4H-SiC, Ag_Si, 4H polytype, charge 0, spin 3/2, on the hexagonal site of Si, about C3v symmetry, nucleus: C with 3 Si at 1.85 Å and 1 Ag at 2.15 Å, 2.15 Å from the atom with the most spin, mean of 4 alike / r²SCAN on HSE06 geometries / net spin on the atom (in its Voronoi cell) 0.431 electrons
monoclinic HfO₂ (P2₁/c), Ba_Hf-Nb_Hf, charge -2, spin 1/2, about C1 symmetry, nucleus: Nb with 7 O at 1.92 to 2.38 Å, part of the defect and with the most spin / hybrid DFT (HSE06) / net spin on the atom (in its Voronoi cell) 0.755 electrons / net s spin on the atom (in its PAW sphere) 0.005 electrons / net p spin on the atom (in its PAW sphere) 0.006 electrons / net d spin on the atom (in its PAW sphere) 0.735 electrons